* elementary step Si2H6_ad → 2 SiH3_ad on Mo(110) with a F precoverage of 7.1 × 10¹⁴ atoms/cm², simulation cell of 1.12 nm² in the surface plane: r2SCAN+rVV10//rev-vdW-DF2 (remark: the same calculation in rev-vdW-DF2 missed its lab check on clean surfaces' barriers; the layer rearranges into a higher form than its reference, and a lower one may exist; an adsorbate has partly split; an adsorbed state may be short-lived; it may split as it lands; no saddle, and the path may rise further) energy barrier of the proposed pathway from the adsorbed reactant 0.41 eV
* Cl elimination from adsorbed SiH3Cl to adsorbed SiH3 on Si-terminated CoSi2(111) carrying 3.4 EtCp/nm², simulation cell of 1.49 nm² in the surface plane: optB88-vdW//rev-vdW-DF2 (remark: the same calculation in rev-vdW-DF2 missed its lab check on clean surfaces' barriers; the layer has a lower arrangement that the search missed; no saddle, and the path may rise further) energy barrier of the proposed pathway from the adsorbed reactant 2.19 eV, maximum energy along the proposed reaction path, relative to the gas-phase reactant 1.73 eV
* Al(CH3)3Cl* → Al(CH3)2Cl* + CH3* on Al-terminated Ni2Al3(10-11): r2SCAN+rVV10//rev-vdW-DF2 (remark: the same calculation in rev-vdW-DF2 missed its lab check; no saddle, as the path falls straight to the products) energy barrier of the proposed pathway from the adsorbed reactant 0.00 eV
* TaCl5* → TaCl4* + Cl* step on Si-terminated TaSi2(10-12) at a N(CH3)2 precoverage of 3.9 nm⁻², simulation cell of 1.53 nm² in the surface plane: r2SCAN+rVV10//rev-vdW-DF2 (remark: the same calculation in rev-vdW-DF2 missed its lab check on clean surfaces' barriers; the layer rearranges into a higher form than its reference, and a lower one may exist; the barrier may be far too high, as the top wasn't joined to the reactant; no saddle, as the path falls straight to the products) energy barrier of the proposed pathway from the adsorbed reactant 1.10 eV, maximum energy along the proposed reaction path, relative to the gas-phase reactant 0.40 eV
* the reaction Al(CH3)ClI* → AlClI* + CH3* on Al/Cu-terminated η2-CuAl(001) (axes b < c < a): optB88-vdW//rev-vdW-DF2 (remark: the same calculation in rev-vdW-DF2 missed its lab check; no saddle was found on the path) energy barrier of the proposed pathway from the adsorbed reactant 0.55 eV, maximum energy along the proposed reaction path, relative to the gas-phase reactant -1.66 eV
* the reaction Ti(CH3)2Cp2* → Ti(cyclo[CCHCHCHCH])(CH3)2(Cp)* + H* on Si-terminated C54-TiSi2(111) precovered with 3.9 N(CH3)2 per nm², 1.82 nm² cell: r2SCAN+rVV10//rev-vdW-DF2 (remark: the same calculation in rev-vdW-DF2 missed its lab check on clean surfaces' barriers; the surface itself rearranges; the layer rearranges into a higher form than its reference, and a lower one may exist; the search may have missed a lower arrangement of the layer; the barrier may be far too high, as the top wasn't joined to the reactant; no saddle, as the path falls straight to the products) energy barrier of the proposed pathway from the adsorbed reactant 2.47 eV, maximum energy along the proposed reaction path, relative to the gas-phase reactant 1.86 eV
* the reaction Zn(C2H5)(acac)* → Zn(C2H5)* + acac* on Co(0001), acac: acetylacetonate: optB88-vdW//rev-vdW-DF2 (remark: the same calculation in rev-vdW-DF2 missed its lab check; a bond is so stretched that an adsorbate may be little more than its pieces; the path may not begin at the reactant's pose; no saddle, as the path falls straight to the products; the top lies below the separated reactants or products) energy barrier of the proposed pathway from the adsorbed reactant -0.09 eV
* the reaction CH3CHCH* → CH3CCH* + H* on Si/Ti-terminated Ti5Si3(0001): RPBE//rev-vdW-DF2 (remark: the program warned about an electronic state; no saddle, as the path falls straight to the products) energy barrier of the proposed pathway from the adsorbed reactant 0.02 eV
* reaction AlH3(N(CH3)3)* → AlH3* + N(CH3)3* on Al/Co-terminated CoAl(110) precovered with 3.3 PF3 per nm², simulation cell of 0.91 nm² in the surface plane: rev-vdW-DF2 (remark: this method missed its lab check on clean surfaces' barriers; no saddle, and the path may rise further) energy barrier of the proposed pathway from the adsorbed reactant 1.05 eV, maximum energy along the proposed reaction path, relative to the gas-phase reactant -2.38 eV
* reaction AlH3(N(CH3)3)* → AlH3* + N(CH3)3* on Al-terminated θ-CuAl2(001) precovered with 2.2 Me-amd per nm², 1.83 nm² cell, Me-amd: N,N'-dimethylacetamidinate: optB88-vdW//rev-vdW-DF2 (remark: the same calculation in rev-vdW-DF2 missed its lab check on clean surfaces' barriers; the layer has a lower arrangement that the search missed; the layer rearranges into a higher form than its reference, and a lower one may exist; no saddle, and the path may rise further) energy barrier of the proposed pathway from the adsorbed reactant 1.11 eV, maximum energy along the proposed reaction path, relative to the gas-phase reactant -0.14 eV
* Cl–H bond cleavage in HCl* on Si-terminated Mo3Si(110) precovered to 11.8 N per nm², simulation cell of 1.35 nm² in the surface plane: rev-vdW-DF2 (remark: this method missed its lab check on clean surfaces' barriers; the surface itself rearranges; the layer rearranges into a lower form than its reference; an adsorbed state may be short-lived; the layer has a lower arrangement that the search missed; counts from the reactant's rearranged layer; the top may be too high, as its layer is in a higher form than the reactant's; may include a further rebuilding of the surface; the barrier may be far too high, as the top wasn't joined to the reactant; no saddle, as the path falls straight to the products) energy barrier of the proposed pathway from the adsorbed reactant 0.53 eV
* the reaction IrCp(CO)2* → Ir(CO)2* + (Cp)* on Ir(211) precovered with 7.7 O per nm², 1.82 nm² cell: RPBE//rev-vdW-DF2 (remark: an adsorbed state may be short-lived; the barrier may be too high, as the path starts above the reactants' lowest state; no saddle was found on the path; the reactant is unbound in this method, so this means little) energy barrier of the proposed pathway from the adsorbed reactant 0.38 eV
* elementary step SiH2F2* → SiH2F* + F* on the Si-terminated (210) surface of HfSi (cell with b < c < a): rev-vdW-DF2 (remark: this method missed its lab check; no saddle, as the path falls straight to the products) energy barrier of the proposed pathway from the adsorbed reactant 0.23 eV, maximum energy along the proposed reaction path, relative to the gas-phase reactant -1.13 eV
* the reaction Ru(C2H4)Cl(CO)3* → RuCl(CO)3* + C2H4* on Al/Ru-terminated RuAl(110): r2SCAN+rVV10//rev-vdW-DF2 (remark: the same calculation in rev-vdW-DF2 missed its lab check; a ligand is bound by another atom than usual; no saddle was found on the path; the slab's lower magnetic state isn't used) energy barrier of the proposed pathway from the adsorbed reactant 1.26 eV
* CH2CCH* → CH2C* + CH* on Pt(111): rev-vdW-DF2 (remark: this method missed its lab check; the barrier may be far too high, as the top wasn't joined to the reactant; no saddle, as the path falls straight to the products) energy barrier of the proposed pathway from the adsorbed reactant 1.08 eV
* reaction Ru(chd)(CO)3* → Ru(chd)(CO)2* + CO* on Ru(10-11), chd: 1,3-cyclohexadiene: RPBE//rev-vdW-DF2 (remark: no saddle, as the path falls straight to the products; the top lies below the separated reactants or products) energy barrier of the proposed pathway from the adsorbed reactant -0.01 eV, maximum energy along the proposed reaction path, relative to the gas-phase reactant -1.58 eV
* reaction AlH(Cp)* → AlH* + (Cp)* on Al-terminated NiAl(100): optB88-vdW//rev-vdW-DF2 (remark: the same calculation in rev-vdW-DF2 missed its lab check; an adsorbate's ring lies on the surface, and has nearly left its metal; the barrier may be far too high, as the path may not begin at the reactant's lowest pose; no saddle, as the path falls straight to the products) energy barrier of the proposed pathway from the adsorbed reactant 0.62 eV
* SiH2Cl2(a) → SiHCl2(a) + H(a) on Si-terminated NbSi2(10-12) predosed to a coverage of 9.1 Cl atoms/nm², simulation cell of 1.53 nm² in the surface plane: rev-vdW-DF2 (remark: this method missed its lab check on clean surfaces' barriers; the surface itself rearranges; the layer rearranges into a lower form than its reference; an adsorbed state may be short-lived; it may split as it lands; the layer has a lower arrangement that the search missed; counts from the reactant's rearranged layer; the top may be too high, as its layer is in a higher form than the reactant's; the search may have missed a lower arrangement of the layer; may include a further rebuilding of the surface; the barrier may be far too high, as the top wasn't joined to the reactant; no saddle, as the path falls straight to the products) energy barrier of the proposed pathway from the adsorbed reactant 1.34 eV
* decomposition of adsorbed Al(C2H5)3I to adsorbed Al(C2H5)2I and adsorbed C2H5 on Al/Sc-terminated Al3Sc(111): rev-vdW-DF2 (remark: this method missed its lab check; the barrier may be far too high, as the top wasn't joined to the reactant; no saddle, as the path falls straight to the products) energy barrier of the proposed pathway from the adsorbed reactant 0.47 eV
* dissociation of adsorbed cyclo[CH(SiI)CHCHCHCH] into adsorbed cyclo[CH(Si)CHCHCHCH] and adsorbed I on the Mo/Si-terminated tetragonal MoSi2(110) slab: r2SCAN+rVV10//rev-vdW-DF2 (remark: the same calculation in rev-vdW-DF2 missed its lab check; no saddle, as the path falls straight to the products) energy barrier of the proposed pathway from the adsorbed reactant 0.33 eV